Simulation summary

[vdW-DF2] SrLaCo (Cmcm), (001) surface, 9.8 Å film: surface energy σ = 0.7 J/m2
[GGA-PBEsol] cobalt silicide Co3Si (P63/mmc), Mg dopant on a Si site, 1/6 substitution: substitutional energy = 2.9 eV
[r²SCAN] lithium lutetium telluride LiLuTe2 (R-3m), (11-20) slab, 14.7 Å slab: surface energy σ = 0.6 J/m2
[r2SCAN+D3(BJ)] epsilon-InSe, sheet, 1 ML: ionization potential (IP) = 6.2 eV
[r²SCAN] Sr5Ca2 (C2/c), (001) surface, 5.3 Å film (remark: doubtful: it includes the strain energy of another functional's geometry): surface energy σ = 0.5 J/m2
[HSE] thallium hafnium selenide Tl2HfSe3 (P21/m): calculated E_gap = 1.0 eV
[HSE] Ca-Pt-Al compound Ca2PtAl3 (P63/mmc), neutral vacancy on the Al sublattice, relative to the pure elements, supercell of 36 atoms (remark: doubtful: it includes the strain energy of another functional's geometry): ΔEf = 1.8 eV
[HSE06+D3] HfP2O6F2 (P-3m1), sheet, number of layers: 2: cleavage energy Ecl = 0.2 J/m2
[r²SCAN] barium copper tungsten oxide Ba2CuWO6 (I4/mmm), Cl dopant on an O site (5-fold site), 1/24 substitution: calculated width of the largest electronic gap close to EF = 1.007 eV, calculated highest occupied to lowest unoccupied eigenvalue gap = 0.000 eV
[HSE] Sr-Pt-Sn compound Sr2Pt2Sn (C2/c), (010) slab, 8.9 Å slab (remark: doubtful: it includes the strain energy of another functional's geometry): surface energy σ = 0.9 J/m2
[EV93] rubidium lithium bismuth chloride RbLi2BiCl6 (R-3), (11-20) slab, 9.9 Å slab (remark: doubtful: the cell's symmetry or starting geometry may have kept it from a lower structure): EA = 3.3 eV
[GGA-PBEsol] Ti4Rh4As3P (P-43m): speed of sound (shear waves, polycrystal) = 2.889 km s⁻¹, Debye temperature (elastic) = 381.8 K, directional harmonic mean hole mass ⟨1/mh*⟩⁻¹ = 0.593 m_0